Computed values

AlN(10-10) with one NH2 adsorbed at each top-layer Al site and one H at each top-layer N site, surface N atom (bonded to 2 H and Al, and to Al of the adsorbate; donating 2 H bonds to N; 0.1 Å above the adsorbate-free surface's top heavy atom) beside intact adsorbed AlMe3, adsorbate coverage of 1.08 per nm²; r2SCAN ΔSCF on r2SCAN+rVV10 geometries (remark: its lab check passed, but had no case like this); core-level N 1s binding energy (from the vacuum level of the adsorbate-free surface, calibrated to one measured line) 402.79 eV; core-level N 1s binding-energy shift (relative to the substrate's own line) 1.92 eV; initial-state part of the N 1s shift (relative to the substrate's own line) 0.95 eV; final-state (screening) part of the N 1s shift (relative to the substrate's own line) 0.97 eV